Simulation summary

According to HSE06, Sn$_2$SrRb$_2$S$_4$ (C2/m, no. 12) ((001) plane strained biaxially by +2%, remaining dimensions unchanged) has an avg. NN distance r$_{NN}$ of 2.772 Å, a smallest first-neighbour distance of sulfur of 2.499 Å and a maximum first-shell bond length around sulfur of 3.334 Å.
According to HSE06, GeAs$_2$O$_7$ (P6$_3$/m, no. 176) (using the SiAs$_2$O$_7$ cell parameters) has an avg. NN distance r$_{NN}$ of 1.690 Å and an average distance from the Ge site to its 6 nearest neighbors of 1.861 Å.
According to r2SCAN, NiVSi (Pnma, no. 62) (strained +0.75% in shear between [001] and [100]) has an avg. NN distance r$_{NN}$ of 2.330 Å, a smallest first-neighbour distance of vanadium of 2.502 Å and a maximum first-shell bond length around vanadium of 3.232 Å.
At the r2SCAN level, Ru$_4$MoTi$_5$ (P4/mmm, no. 123) (strained +1.5% in shear between [001] and [110]) shows an avg. NN distance r$_{NN}$ of 2.642 Å, a smallest first-neighbour distance of ruthenium of 2.624 Å and a maximum first-shell bond length around ruthenium of 2.699 Å.
At the HSE06 level, Al4PAsSb2 (Cm) (+3% uniaxial strain along [001], other dimensions held) shows an avg. NN distance r$_{NN}$ of 2.497 Å, a smallest first-neighbour distance of arsenic of 2.489 Å and a maximum first-shell bond length around arsenic of 2.508 Å.
According to r2SCAN, SnHg$_3$Se$_2$Te$_2$ (P4/mmm, no. 123) (using the Pb$_3$SnSe$_2$Te$_2$ cell parameters) has an avg. NN distance r$_{NN}$ of 3.082 Å and an average distance from the Hg site to its 6 nearest neighbors of 3.191 Å.
According to r2SCAN, Al$_7$As$_3$Sb$_4$ (R3, no. 146) (using the Ga$_7$As$_3$Sb$_4$ cell parameters) has an avg. NN distance r$_{NN}$ of 2.525 Å and an average distance from the Al site to its 4 nearest neighbors of 2.573 Å.
According to r2SCAN, Al$_5$Pt$_4$Ir (P4/mmm, no. 123) (using the IrCo$_4$Al$_5$ cell parameters) has an avg. NN distance r$_{NN}$ of 2.475 Å and an average distance from the Pt site to its 8 nearest neighbors of 2.482 Å.
At the PBEsol level, Al$_4$CoLu (Cmcm, no. 63) (using the LaCoAl$_4$ cell parameters) shows an avg. NN distance r$_{NN}$ of 2.575 Å and an average distance from the Lu site to its 15 nearest neighbors of 3.210 Å.
According to r2SCAN, AlCuV (P4/nmm, no. 129) ((100) plane strained biaxially by -1.5%, remaining dimensions unchanged) has an avg. NN distance r$_{NN}$ of 2.485 Å, a smallest first-neighbour distance of aluminum of 2.516 Å and a maximum first-shell bond length around aluminum of 3.068 Å.
According to PBEsol, InSbSTe$_2$ (Cm, no. 8) (using the BiSbSTe$_2$ cell parameters) has an avg. NN distance r$_{NN}$ of 2.754 Å and an average distance from the In site to its 6 nearest neighbors of 3.089 Å.
According to r2SCAN, SnSe$_2$ (Fd$\bar{3}$m, no. 227) (using the SnS$_2$ cell parameters) has an avg. NN distance r$_{NN}$ of 2.662 Å and an average distance from the Se site to its 3 nearest neighbors of 2.662 Å.
According to PBEsol, dicesium zinc tetraiodide (Cs<sub>2</sub>ZnI<sub>4</sub>) (P2<sub>1</sub>/m, No. 11) (on the lattice of Cs2CdI4) has an avg. NN distance r$_{NN}$ of 2.960 Å and an average distance from the Zn site to its 4 nearest neighbors of 2.610 Å.
At the PBEsol level, Si3TeO8 (C2) (on the lattice of TeSe3O8) shows an avg. NN distance r$_{NN}$ of 1.652 Å and an average first-shell bond length around the Si site of 1.625 Å.
According to r2SCAN, SnPbMgSe$_3$ (P3m1, no. 156) (using the MgPbSnS$_3$ cell parameters) has an avg. NN distance r$_{NN}$ of 2.792 Å and an average distance from the Se site to its 6 nearest neighbors of 2.848 Å.
At the HSE06+D3 level, Bi$_2$Sb$_2$STe$_5$ (R3m, no. 160) (uniaxially strained by +2% along [11$\bar{2}$0], zero transverse strain) shows an avg. NN distance r$_{NN}$ of 2.979 Å, a smallest first-neighbour distance of bismuth of 2.751 Å and a maximum first-shell bond length around bismuth of 3.219 Å.
At the r2SCAN level, Ni$_2$YLaGe$_4$ (Amm2, no. 38) ((001) plane strained biaxially by +1.5%, remaining dimensions unchanged) shows an avg. NN distance r$_{NN}$ of 2.562 Å, a smallest first-neighbour distance of lanthanum of 3.213 Å and a maximum first-shell bond length around lanthanum of 3.527 Å.
According to r2SCAN, Ir$_2$BaBAs (I4mm, no. 107) (strained +3.6% in shear between [110] and [001]) has an avg. NN distance r$_{NN}$ of 2.425 Å, a smallest first-neighbour distance of arsenic of 2.449 Å and a maximum first-shell bond length around arsenic of 2.459 Å.
At the PBEsol level, SnAg$_2$STe$_2$ (P3m1, no. 156) (using the In$_2$SnSTe$_2$ cell parameters) shows an avg. NN distance r$_{NN}$ of 2.952 Å and an average distance from the Ag site to its 6 nearest neighbors of 2.986 Å.
According to r2SCAN, NbO (Pm-3m) (+4.5% shear strain between [001] and [110]) has an avg. NN distance r$_{NN}$ of 2.109 Å, a smallest first-neighbour distance of niobium of 2.109 Å and a maximum first-shell bond length around niobium of 2.109 Å.
At the r2SCAN level, Nb$_2$RhIrBa$_2$F$_2$ (P$\bar{4}$m2, no. 115) (using the Ba$_2$IrRhSb$_2$F$_2$ cell parameters) shows an avg. NN distance r$_{NN}$ of 2.567 Å and an average distance from the Nb site to its 4 nearest neighbors of 2.497 Å.
At the HSE06 level, TiHfSr$_2$O$_6$ (I4/m, no. 87) (strained +1.5% in shear between [001] and [110]) shows an avg. NN distance r$_{NN}$ of 2.093 Å, a smallest first-neighbour distance of strontium of 2.581 Å and a maximum first-shell bond length around strontium of 3.118 Å.
At the r2SCAN level, Pb$_3$GeSe$_4$ (I4/mmm, no. 139) (using the Pb$_3$SnSe$_4$ cell parameters) shows an avg. NN distance r$_{NN}$ of 3.006 Å and an average distance from the Ge site to its 6 nearest neighbors of 3.013 Å.
According to r2SCAN, hcp Ti (strained +4.5% in shear between [0001] and [11$\bar{2}$0]) has an avg. NN distance r$_{NN}$ of 2.821 Å, a smallest first-neighbour distance of titanium of 2.821 Å and a maximum first-shell bond length around titanium of 2.935 Å.